a-InGaZnO4 model prepared by cooling at 270 K/ps, In atom (bonded to 6 O; 3.97 Å from the defect) at an O vacancy holding one H (charge -1; as H on metal; the missing O was bonded to 2 In and 2 Ga; nearest metals Ga at 1.8 Å, Ga at 2.3 Å, In at 2.5 Å, Zn at 3.4 Å and In at 3.5 Å) by r2SCAN (remark: not checked against measurements; a learned potential made the glass; the structure isn't a minimum in HSE06; it may ionize in a larger cell; metals trap two of the electrons, and in HSE06 such forms are almost never as stable as charge +1; includes a lasting rearrangement of the glass; without the cell's charged background, about 0.2 eV higher per unit of positive charge; with the core hole its sign may differ) → initial-state In 1s binding-energy shift (relative to its element's mean in the defect-free film) -0.25 eV, initial-state In 1s binding-energy shift (relative to the same atom without the defect) -0.06 eV